crystal	symmetry	functional	average nearest-neighbor distance around Cd (CN = 12) [angstrom]
orthorhombic ordered Cu₃Ag₂Zn₀.₅Cd₀.₅	Amm2, orthorhombic	DFT (r2SCAN)	2.745
Hf4Pt4Zn3Cd	P-1	DFT (r2SCAN)	2.947
orthorhombic MnNiZn₃Cd₃	Amm2, orthorhombic	DFT-PBEsol	2.799